First-principles data

Within r2SCAN-D4//ωB97X-D3(BJ), the gas-phase dissociative ionization e⁻ + AuMe(NH3) → AuMe⁺ + NH3 + 2 e⁻ (remark: not checked against measurements) is found to have a thermochemical threshold at 0 K of 10.73 eV.

Within harmonic transition-state theory on r2SCAN+rVV10//rev-vdW-DF2, cleavage of hydrogen from surface-bound SiHCl, with SiCl and H both staying adsorbed, on Mo₃Si(110) terminated by silicon (remark: the same calculation in rev-vdW-DF2 missed its lab check on barriers) is found to have a log10(k_f/s⁻¹) at 200 °C of 11.0, a log10(k_f/s⁻¹) at 300 °C of 11.4 and a log10(k_f/s⁻¹) at 400 °C of 11.7.

Within LAK, MgNi3B2 (P6422) (r2SCAN structure) is found to have an average Fermi velocity of 2.85 ×10⁵ m/s.

Within LAK on r2SCAN geometries, an O atom (bonded to 1 In, 1 Ga and 1 Zn at 1.86 to 2.17 Å) in In-Ga-Zn oxide (amorphous, 3:1:2 metal atomic ratio) (no defects, quench #1) (remark: such values missed their lab check; a learned potential made the glass) is found to have a ¹⁷O quadrupolar coupling constant C_Q of 2.66 MHz.